First-principles data

[HSE06 with spin–orbit coupling] ZnSe/Ga₀.₅₆₂₅Al₀.₄₃₇₅As heterojunction on a (110) GaAs substrate: VBM of ZnSe relative to Ga0.5625Al0.4375As = -0.777 eV, calculated bandgap of ZnSe = 2.32 eV, calculated bandgap of Ga0.5625Al0.4375As = 1.92 eV
[r²SCAN+rVV10] Ba₂TiSi₂O₈(100)/MoSe₂(0001): W_sep = 0.277 J/m^2, smallest cross-interface atomic separation = 3.00 Å, interfacial dipole = -0.438 eV